Ni2MgSbO6 (R3)
functional: HSE
sizes of the largest moments within atomic spheres (Ni): 1.66 μB